Relaxed structures from a DFT study of interstitial H near the interface of pseudomorphic Si on Si0.75Ge0.25(001)

They can include metastable forms and reference structures, such as a clean host or a free molecule. Learned potentials proposed many of the starting structures, and made any amorphous part.

A periodic cell (Ge30HSi210, net moment 1 μB), relaxed in HSE06:
241
Lattice="12.287 0 0 0 12.287 0 0 0 32.6992" pbc="T T T"
Si 7.985 0.612 0.693
Si 11.668 1.881 0.698
Si 3.064 3.069 0.717
Si 6.741 4.339 0.698
Ge 10.438 5.532 0.718
Si 1.845 6.753 0.712
Si 5.518 8.007 0.712
Ge 9.203 9.226 0.719
Ge 0.633 10.411 0.694
Si 4.304 11.682 0.725
Ge 0.011 0.033 2.082
Si 3.689 1.235 2.078
Ge 7.375 2.473 2.079
Si 11.069 3.673 2.102
Si 2.426 4.903 2.056
Si 6.163 6.176 2.052
Si 9.841 7.383 2.116
Si 1.241 8.563 2.104
Si 4.9 9.836 2.083
Si 8.547 11.087 2.083
Si 5.518 1.816 3.447
Si 0.607 4.32 3.446
Ge 4.287 5.552 3.424
Si 7.985 6.779 3.424
Si 6.73 10.453 3.447
Si 1.88 0.621 3.454
Si 9.248 3.062 3.464
Si 11.689 7.97 3.462
Si 3.068 9.225 3.452
Ge 10.4 11.68 3.484
Si 6.144 0.006 4.816
Ge 1.219 2.461 4.848
Ge 8.612 4.927 4.831
Si 0.005 6.137 4.834
Si 3.643 7.391 4.818
Si 7.363 8.599 4.766
Si 11.076 9.801 4.804
Si 2.49 11.08 4.8
Si 9.809 1.26 4.873
Ge 4.913 3.662 4.854
Si 7.96 0.649 6.19
Si 11.64 1.844 6.241
Si 6.771 4.291 6.231
Si 10.482 5.515 6.22
Si 1.84 6.744 6.192
Ge 5.532 7.956 6.172
Ge 9.221 9.163 6.17
Ge 0.627 10.464 6.189
Si 4.302 11.725 6.167
Si 3.058 3.078 6.254
Si 1.221 8.575 7.539
Si 0.001 0.029 7.601
Si 3.692 1.236 7.577
Si 7.372 2.462 7.579
Si 11.061 3.684 7.599
Si 2.453 4.922 7.582
Si 6.138 6.105 7.583
Si 9.813 7.312 7.577
Ge 4.928 9.877 7.556
Ge 8.621 11.078 7.571
Si 1.854 0.633 8.937
Si 5.529 1.869 8.928
Si 9.212 3.055 8.945
Si 0.622 4.301 8.95
Si 4.303 5.489 8.937
Si 7.979 6.703 8.921
Ge 3.036 9.225 8.948
Si 6.776 10.448 8.949
Ge 11.665 7.984 8.951
Si 10.476 11.68 8.972
Ge 6.177 0.024 10.315
Si 9.825 1.219 10.305
Si 1.27 2.471 10.295
Si 4.914 3.674 10.321
Si 8.566 4.883 10.292
Si 0.03 6.127 10.324
Ge 3.695 7.33 10.347
Ge 7.385 8.575 10.313
Si 11.057 9.848 10.35
Si 2.4 11.084 10.311
Si 8.031 0.627 11.716
Ge 11.705 1.802 11.671
Si 3.077 3.076 11.688
Si 6.753 4.288 11.682
Ge 10.418 5.552 11.663
Si 1.829 6.726 11.723
Si 5.553 7.937 11.724
Si 9.225 9.237 11.705
Si 0.617 10.429 11.697
Ge 4.263 11.678 11.69
Si 7.395 2.468 13.043
Si 1.255 8.595 13.043
Si 3.647 1.243 13.066
Ge 11.066 3.682 13.091
Si 2.475 4.901 13.07
Si 6.156 6.109 13.077
Si 9.789 7.399 13.059
Ge 4.929 9.793 13.104
Si 8.611 11.061 13.068
Si 0.015 12.234 13.08
Si 1.849 0.563 14.425
Ge 5.533 1.835 14.434
Si 9.187 3.088 14.441
Si 0.66 4.284 14.431
Si 4.309 5.518 14.436
Si 7.983 6.755 14.436
Ge 11.665 8.008 14.419
Si 10.452 11.644 14.42
Si 3.051 9.178 14.463
Si 6.8 10.443 14.461
Ge 9.807 1.21 15.798
Ge 1.246 2.423 15.815
Si 4.925 3.703 15.818
Si 8.605 4.921 15.796
Ge 0.024 6.116 15.828
Si 3.699 7.351 15.806
Si 7.387 8.592 15.805
Si 11.05 9.85 15.824
Si 2.458 11.031 15.802
Si 6.144 12.252 15.825
Si 7.957 0.585 17.195
Si 11.662 1.815 17.189
Si 3.112 3.065 17.184
Si 6.78 4.293 17.151
Si 10.427 5.503 17.184
Si 1.889 6.748 17.194
Si 5.541 7.979 17.155
Si 9.22 9.203 17.171
Si 0.616 10.44 17.166
Si 4.294 11.649 17.163
Si 3.699 1.211 18.525
Si 7.371 2.45 18.521
Si 11.043 3.651 18.516
Si 2.475 4.897 18.532
Si 6.175 6.13 18.496
Si 9.838 7.362 18.528
Si 1.24 8.596 18.52
Si 4.916 9.813 18.522
Si 8.597 11.036 18.535
Si 0.002 12.268 18.535
Si 0.61 4.258 19.843
Si 4.345 5.498 19.846
Si 1.848 0.602 19.877
Si 5.538 1.828 19.879
Si 9.21 3.058 19.882
Si 7.994 6.753 19.877
Si 11.687 7.983 19.874
Si 3.071 9.207 19.879
Si 6.754 10.427 19.883
Si 10.442 11.66 19.883
Si 9.827 1.221 21.234
Si 1.23 2.444 21.227
Si 4.927 3.67 21.23
Si 8.604 4.91 21.23
Si 12.259 6.087 21.168
Si 3.751 7.342 21.168
Si 7.37 8.591 21.236
Si 11.055 9.82 21.236
Si 2.467 11.051 21.235
Si 6.151 12.274 21.232
Si 1.963 6.411 22.334
Si 7.987 0.61 22.587
Si 11.66 1.877 22.581
Si 3.091 3.016 22.574
Si 6.765 4.29 22.583
Si 10.443 5.541 22.586
Si 5.532 7.97 22.592
Si 9.209 9.223 22.588
Si 0.582 10.54 22.574
Si 4.312 11.652 22.583
H 1.538 7.681 23.264
Si 12.267 0.057 23.945
Si 3.698 1.195 23.937
Si 7.375 2.453 23.937
Si 11.049 3.708 23.936
Si 2.489 4.82 23.944
Si 6.15 6.132 23.936
Si 9.826 7.385 23.932
Si 4.917 9.819 23.933
Si 8.597 11.064 23.944
Si 1.108 8.956 24.19
Si 1.842 0.63 25.291
Si 5.53 1.844 25.286
Si 9.212 3.079 25.289
Si 0.608 4.312 25.285
Si 4.303 5.533 25.283
Si 7.987 6.763 25.289
Si 6.751 10.447 25.291
Si 10.436 11.688 25.297
Si 11.608 8.019 25.354
Si 3.102 9.277 25.352
Si 6.139 0.007 26.644
Si 9.824 1.242 26.648
Si 1.229 2.474 26.642
Si 4.913 3.69 26.636
Si 8.597 4.92 26.64
Si 0.002 6.155 26.642
Si 3.675 7.375 26.635
Si 7.367 8.607 26.641
Si 11.025 9.864 26.683
Si 2.463 11.106 26.679
Si 7.978 0.626 27.996
Si 11.673 1.857 27.994
Si 3.073 3.088 27.992
Si 6.751 4.308 27.991
Si 10.439 5.536 27.989
Si 1.84 6.773 27.994
Si 5.521 7.993 27.983
Si 9.186 9.239 28.019
Si 0.611 10.461 28.001
Si 4.305 11.708 28.02
Si 0.001 0.016 29.349
Si 7.362 2.467 29.347
Si 11.056 3.698 29.35
Si 2.457 4.931 29.342
Si 6.13 6.151 29.338
Si 9.819 7.379 29.338
Si 1.228 8.617 29.346
Si 4.912 9.837 29.336
Si 3.688 1.26 29.364
Si 8.581 11.081 29.363
Si 1.843 0.629 30.702
Si 5.526 1.864 30.717
Si 9.206 3.078 30.694
Si 0.62 4.314 30.694
Si 4.293 5.543 30.702
Si 7.971 6.767 30.685
Si 11.666 7.99 30.68
Si 3.079 9.221 30.693
Si 6.739 10.458 30.702
Si 10.442 11.693 30.693
Si 8.569 4.92 32.03
Si 0.017 6.164 32.038
Si 7.338 8.602 32.036
Si 11.052 9.835 32.013
Si 2.495 11.073 32.034
Si 6.134 0.01 32.059
Si 9.829 1.24 32.055
Si 1.228 2.472 32.051
Si 4.9 3.704 32.065
Si 3.681 7.383 32.061

A periodic cell (Ge30HSi210, charge -1), relaxed in HSE06:
241
Lattice="12.287 0 0 0 12.287 0 0 0 32.6992" pbc="T T T"
Si 7.984 0.601 0.682
Si 11.668 1.87 0.687
Si 3.061 3.059 0.707
Si 6.737 4.327 0.685
Ge 10.438 5.524 0.711
Si 1.844 6.745 0.704
Si 5.517 8 0.703
Ge 9.202 9.219 0.708
Ge 0.633 10.402 0.683
Si 4.306 11.671 0.709
Si 2.425 4.894 2.047
Si 6.161 6.167 2.041
Ge 0.011 0.024 2.074
Si 3.691 1.225 2.067
Ge 7.376 2.465 2.069
Si 11.07 3.664 2.094
Si 9.84 7.376 2.108
Si 1.24 8.556 2.096
Si 4.9 9.829 2.075
Si 8.546 11.079 2.076
Si 1.881 0.615 3.446
Si 5.518 1.811 3.44
Si 0.606 4.315 3.439
Ge 4.286 5.547 3.417
Si 7.983 6.773 3.415
Si 3.066 9.22 3.445
Si 6.729 10.449 3.442
Si 9.248 3.056 3.456
Si 11.688 7.966 3.456
Ge 10.399 11.675 3.477
Si 6.143 0.003 4.811
Ge 1.22 2.457 4.841
Ge 4.913 3.658 4.848
Ge 8.612 4.923 4.825
Si 0.004 6.133 4.828
Si 3.642 7.387 4.812
Si 7.361 8.595 4.76
Si 11.075 9.798 4.799
Si 2.49 11.076 4.795
Si 9.809 1.256 4.867
Si 7.958 0.648 6.186
Si 11.639 1.843 6.236
Si 6.769 4.29 6.228
Si 10.48 5.514 6.216
Si 1.838 6.743 6.188
Ge 5.529 7.956 6.168
Ge 9.219 9.162 6.166
Ge 0.626 10.464 6.186
Si 4.3 11.725 6.164
Si 3.058 3.077 6.25
Si 1.22 8.576 7.537
Si 0 0.03 7.6
Si 3.69 1.237 7.576
Si 7.371 2.462 7.577
Si 11.06 3.684 7.596
Si 2.452 4.922 7.579
Si 6.137 6.105 7.581
Si 9.812 7.312 7.574
Ge 4.927 9.877 7.555
Ge 8.619 11.079 7.569
Si 1.851 0.637 8.938
Si 5.527 1.872 8.928
Si 9.21 3.058 8.944
Si 0.62 4.305 8.948
Si 4.301 5.493 8.936
Si 7.977 6.707 8.921
Ge 3.033 9.229 8.949
Si 6.774 10.453 8.949
Ge 11.662 7.988 8.95
Si 10.473 11.684 8.972
Ge 6.175 0.028 10.318
Si 9.823 1.223 10.306
Si 1.266 2.476 10.298
Si 4.912 3.678 10.322
Si 8.564 4.887 10.293
Si 0.028 6.13 10.324
Ge 3.694 7.334 10.348
Ge 7.385 8.582 10.315
Si 2.398 11.09 10.314
Si 11.056 9.854 10.351
Si 8.028 0.635 11.719
Ge 11.7 1.811 11.677
Si 3.074 3.083 11.69
Si 6.75 4.296 11.683
Ge 10.417 5.559 11.665
Si 1.826 6.734 11.725
Si 5.552 7.946 11.726
Si 9.224 9.246 11.709
Si 0.614 10.437 11.7
Ge 4.26 11.686 11.695
Si 7.391 2.478 13.048
Si 1.252 8.603 13.047
Si 3.644 1.254 13.072
Ge 11.058 3.691 13.1
Si 2.471 4.909 13.072
Si 6.155 6.12 13.08
Si 9.79 7.407 13.061
Ge 4.928 9.801 13.109
Si 8.611 11.073 13.075
Si 0.013 12.244 13.087
Si 1.846 0.576 14.434
Ge 5.53 1.847 14.441
Si 0.655 4.294 14.436
Si 4.305 5.533 14.437
Si 7.984 6.765 14.439
Ge 11.663 8.02 14.425
Si 10.451 11.661 14.432
Si 9.175 3.103 14.453
Si 3.048 9.189 14.468
Si 6.8 10.454 14.466
Ge 9.805 1.232 15.813
Ge 1.243 2.438 15.826
Si 4.922 3.723 15.821
Si 8.595 4.938 15.814
Ge 0.02 6.125 15.833
Si 3.694 7.362 15.813
Si 7.392 8.602 15.807
Si 11.049 9.863 15.832
Si 2.455 11.042 15.809
Si 6.146 12.264 15.831
Si 7.956 0.594 17.206
Si 11.66 1.841 17.209
Si 3.112 3.088 17.19
Si 6.762 4.318 17.172
Si 10.422 5.522 17.195
Si 1.88 6.764 17.203
Si 5.544 7.991 17.153
Si 9.22 9.216 17.181
Si 0.614 10.454 17.175
Si 4.295 11.66 17.167
Si 3.702 1.232 18.52
Si 7.365 2.465 18.525
Si 11.049 3.686 18.543
Si 2.468 4.915 18.546
Si 6.148 6.155 18.527
Si 9.845 7.381 18.543
Si 1.224 8.604 18.53
Si 4.927 9.821 18.518
Si 12.275 12.283 18.541
Si 8.611 11.05 18.551
Si 1.847 0.625 19.853
Si 5.536 1.838 19.886
Si 9.206 3.067 19.885
Si 0.612 4.301 19.884
Si 4.31 5.536 19.89
Si 7.99 6.769 19.882
Si 11.671 8.024 19.909
Si 3.079 9.213 19.856
Si 6.761 10.44 19.887
Si 10.46 11.635 19.916
Si 9.831 1.221 21.223
Si 1.229 2.454 21.231
Si 4.916 3.684 21.233
Si 8.597 4.918 21.23
Si 12.282 6.15 21.221
Si 3.682 7.378 21.235
Si 7.383 8.605 21.245
Si 2.499 11.075 21.171
Si 6.152 12.285 21.242
Si 11.18 9.867 21.329
Si 7.997 0.612 22.58
Si 11.654 1.865 22.575
Si 3.075 3.063 22.584
Si 6.758 4.298 22.584
Si 10.44 5.543 22.58
Si 1.837 6.732 22.578
Si 5.532 7.987 22.584
Si 9.25 9.232 22.56
Si 4.293 11.667 22.573
Si 0.885 10.536 22.783
H 2.198 10.973 23.774
Si 3.675 1.215 23.924
Si 7.37 2.451 23.931
Si 11.052 3.702 23.929
Si 2.456 4.901 23.931
Si 6.134 6.139 23.933
Si 9.812 7.383 23.925
Si 4.898 9.825 23.925
Si 8.592 11.049 23.928
Si 12.242 0.055 23.956
Si 1.222 8.534 23.956
Si 1.829 0.608 25.271
Si 5.518 1.838 25.273
Si 9.212 3.07 25.281
Si 0.61 4.3 25.287
Si 4.294 5.526 25.285
Si 7.979 6.755 25.279
Si 11.652 7.967 25.286
Si 3.054 9.216 25.269
Si 6.745 10.435 25.271
Si 10.416 11.682 25.287
Si 9.818 1.232 26.645
Si 1.234 2.456 26.633
Si 4.909 3.68 26.628
Si 8.594 4.911 26.632
Si 12.278 6.138 26.641
Si 3.688 7.379 26.627
Si 7.367 8.599 26.629
Si 11.057 9.831 26.625
Si 2.446 11.057 26.62
Si 6.132 12.28 26.626
Si 7.969 0.614 27.984
Si 11.673 1.849 27.983
Si 3.067 3.079 27.986
Si 6.748 4.295 27.982
Si 10.436 5.518 27.988
Si 1.846 6.759 27.978
Si 5.528 7.976 27.979
Si 9.213 9.216 27.977
Si 0.614 10.445 27.979
Si 4.284 11.67 27.978
Si -0.001 0.001 29.328
Si 3.681 1.232 29.332
Si 7.357 2.453 29.339
Si 11.051 3.681 29.346
Si 2.457 4.921 29.334
Si 6.135 6.138 29.334
Si 9.82 7.368 29.327
Si 1.228 8.601 29.328
Si 4.914 9.824 29.32
Si 8.595 11.059 29.331
Si 1.841 0.614 30.684
Si 5.516 1.843 30.697
Si 9.202 3.063 30.688
Si 0.618 4.303 30.685
Si 4.293 5.532 30.694
Si 7.974 6.755 30.678
Si 11.668 7.979 30.668
Si 3.079 9.209 30.678
Si 6.748 10.443 30.678
Si 10.443 11.68 30.676
Si 9.828 1.226 32.044
Si 1.228 2.458 32.038
Si 4.896 3.688 32.05
Si 8.57 4.909 32.023
Si 0.017 6.153 32.029
Si 7.338 8.593 32.024
Si 11.052 9.824 32
Si 2.495 11.061 32.02
Si 6.139 12.282 32.041
Si 3.681 7.374 32.051

A periodic cell (Ge30HSi210, net moment 1 μB), relaxed in HSE06:
241
Lattice="12.287 0 0 0 12.287 0 0 0 32.6992" pbc="T T T"
Si 7.979 0.602 0.69
Si 11.663 1.87 0.694
Si 3.058 3.059 0.713
Si 6.732 4.325 0.692
Ge 10.431 5.523 0.717
Si 1.839 6.745 0.711
Si 5.51 7.998 0.71
Ge 9.195 9.215 0.72
Ge 0.627 10.402 0.694
Si 4.299 11.672 0.721
Si 6.157 6.166 2.047
Ge 0.008 0.025 2.081
Si 3.687 1.227 2.074
Ge 7.372 2.465 2.076
Si 11.066 3.665 2.099
Si 2.423 4.894 2.052
Si 9.836 7.374 2.116
Si 1.238 8.556 2.102
Si 4.896 9.828 2.082
Si 8.543 11.08 2.082
Si 5.515 1.812 3.445
Si 0.604 4.315 3.442
Ge 4.283 5.547 3.421
Si 7.98 6.772 3.421
Si 6.726 10.448 3.446
Si 1.878 0.616 3.451
Si 9.245 3.057 3.461
Si 11.685 7.966 3.46
Si 3.064 9.22 3.45
Ge 10.397 11.676 3.481
Si 6.143 0.003 4.814
Ge 1.219 2.459 4.845
Ge 8.611 4.924 4.829
Si 0.004 6.134 4.831
Si 3.643 7.388 4.815
Si 7.361 8.595 4.763
Si 11.075 9.799 4.801
Si 2.49 11.077 4.797
Si 9.808 1.257 4.87
Ge 4.913 3.659 4.852
Si 7.959 0.649 6.188
Si 11.64 1.845 6.237
Si 6.77 4.292 6.229
Si 10.481 5.516 6.217
Si 1.839 6.744 6.189
Ge 5.53 7.957 6.17
Ge 9.22 9.164 6.166
Ge 0.626 10.465 6.187
Si 4.301 11.726 6.165
Si 3.058 3.078 6.251
Si 1.223 8.578 7.536
Si 0.003 0.032 7.598
Si 3.694 1.238 7.575
Si 7.374 2.464 7.577
Si 11.063 3.687 7.595
Si 2.455 4.924 7.579
Si 6.14 6.108 7.581
Si 9.816 7.315 7.573
Ge 4.93 9.879 7.554
Ge 8.622 11.08 7.568
Si 1.855 0.638 8.933
Si 5.531 1.875 8.925
Si 9.214 3.061 8.941
Si 0.624 4.307 8.946
Si 4.305 5.495 8.934
Si 7.982 6.711 8.918
Ge 11.667 7.99 8.948
Ge 3.037 9.23 8.946
Si 6.777 10.454 8.947
Si 10.477 11.686 8.969
Ge 6.181 0.031 10.313
Si 9.829 1.227 10.301
Si 1.275 2.478 10.291
Si 4.918 3.681 10.318
Si 8.572 4.893 10.287
Si 0.035 6.134 10.32
Ge 3.7 7.337 10.344
Ge 7.39 8.584 10.312
Si 11.062 9.857 10.346
Si 2.403 11.092 10.309
Si 8.035 0.639 11.713
Ge 11.71 1.812 11.666
Si 3.08 3.086 11.684
Si 6.759 4.302 11.674
Ge 10.424 5.563 11.659
Si 1.833 6.736 11.72
Si 5.558 7.947 11.722
Si 9.231 9.251 11.704
Si 0.62 10.441 11.696
Ge 4.266 11.69 11.688
Si 7.404 2.487 13.035
Si 1.26 8.607 13.04
Si 3.651 1.257 13.064
Ge 11.076 3.694 13.085
Si 2.482 4.913 13.066
Si 6.163 6.121 13.074
Si 9.798 7.411 13.054
Ge 4.934 9.806 13.1
Si 8.621 11.078 13.068
Si 0.02 12.248 13.08
Si 1.853 0.581 14.426
Ge 5.541 1.862 14.421
Si 9.197 3.103 14.433
Si 0.667 4.299 14.429
Si 4.314 5.533 14.433
Si 7.992 6.768 14.43
Ge 11.671 8.023 14.418
Si 10.46 11.665 14.427
Si 3.056 9.194 14.459
Si 6.807 10.46 14.453
Ge 9.82 1.238 15.807
Ge 1.253 2.444 15.819
Si 4.931 3.722 15.818
Si 8.62 4.934 15.787
Ge 0.031 6.131 15.826
Si 3.706 7.368 15.8
Si 7.396 8.607 15.794
Si 11.058 9.865 15.825
Si 2.465 11.048 15.799
Si 6.16 12.283 15.802
Si 6.795 4.309 17.139
Si 5.55 7.999 17.142
Si 4.314 11.69 17.132
Si 7.962 0.606 17.189
Si 11.675 1.849 17.206
Si 3.117 3.09 17.192
Si 10.435 5.518 17.183
Si 1.896 6.769 17.192
Si 9.224 9.217 17.168
Si 0.624 10.456 17.168
Si 0.009 0 18.535
Si 3.704 1.229 18.521
Si 7.373 2.467 18.519
Si 11.055 3.689 18.544
Si 2.471 4.923 18.541
Si 6.189 6.148 18.48
Si 9.844 7.375 18.523
Si 1.246 8.607 18.523
Si 4.947 9.861 18.478
Si 8.606 11.056 18.528
Si 4.37 5.501 19.82
Si 3.107 9.284 19.814
Si 1.855 0.62 19.876
Si 5.535 1.848 19.88
Si 9.208 3.069 19.885
Si 0.619 4.302 19.887
Si 7.997 6.764 19.875
Si 11.686 7.993 19.877
Si 6.766 10.449 19.876
Si 10.45 11.671 19.879
Si 4.035 7.492 20.979
Si 6.153 0.004 21.228
Si 9.824 1.224 21.233
Si 1.218 2.453 21.233
Si 4.904 3.684 21.238
Si 8.56 4.905 21.229
Si 12.193 6.116 21.228
Si 7.425 8.621 21.226
Si 11.079 9.835 21.23
Si 2.475 11.067 21.235
H 2.762 7.067 21.907
Si 7.987 0.611 22.588
Si 11.662 1.838 22.587
Si 3.054 3.072 22.581
Si 6.735 4.292 22.588
Si 10.385 5.51 22.591
Si 5.62 8.019 22.593
Si 9.249 9.226 22.588
Si 0.625 10.449 22.579
Si 4.311 11.683 22.584
Si 1.489 6.646 22.842
Si 3.676 1.231 23.937
Si 7.362 2.452 23.939
Si 11.041 3.677 23.94
Si 6.13 6.138 23.935
Si 9.816 7.37 23.94
Si 4.909 9.835 23.933
Si 8.599 11.056 23.94
Si 12.279 12.284 23.938
Si 2.421 4.854 24.002
Si 1.166 8.637 24.002
Si 1.832 0.612 25.29
Si 5.518 1.842 25.288
Si 9.201 3.064 25.293
Si 0.577 4.268 25.329
Si 4.286 5.533 25.289
Si 7.971 6.756 25.29
Si 11.626 7.994 25.33
Si 3.067 9.211 25.288
Si 6.75 10.442 25.288
Si 10.435 11.672 25.296
Si 9.817 1.224 26.649
Si 4.901 3.684 26.636
Si 8.586 4.91 26.641
Si 3.67 7.37 26.642
Si 7.357 8.598 26.641
Si 2.445 11.056 26.637
Si 6.129 12.284 26.639
Si 1.204 2.433 26.669
Si 12.268 6.139 26.653
Si 11.021 9.838 26.671
Si 7.968 0.61 27.993
Si 11.653 1.829 28.015
Si 3.06 3.069 27.992
Si 6.741 4.295 27.991
Si 10.425 5.522 27.999
Si 1.828 6.756 27.994
Si 5.515 7.981 27.986
Si 9.184 9.22 28.011
Si 0.602 10.441 27.992
Si 4.286 11.671 27.991
Si 3.676 1.229 29.345
Si 7.354 2.452 29.344
Si 2.449 4.914 29.341
Si 6.123 6.138 29.339
Si 9.808 7.366 29.343
Si 1.22 8.601 29.342
Si 4.904 9.824 29.335
Si 11.044 3.683 29.355
Si 8.577 11.062 29.357
Si 12.277 12.276 29.352
Si 1.835 0.612 30.697
Si 5.514 1.841 30.704
Si 9.196 3.064 30.697
Si 0.611 4.301 30.694
Si 4.285 5.529 30.7
Si 7.962 6.755 30.688
Si 11.659 7.978 30.68
Si 3.07 9.208 30.691
Si 6.734 10.445 30.698
Si 10.432 11.672 30.695
Si 1.223 2.458 32.047
Si 8.562 4.909 32.031
Si 0.011 6.152 32.037
Si 7.33 8.592 32.035
Si 11.044 9.819 32.017
Si 2.489 11.06 32.033
Si 9.823 1.226 32.053
Si 4.893 3.686 32.055
Si 3.675 7.37 32.058
Si 6.13 12.284 32.055
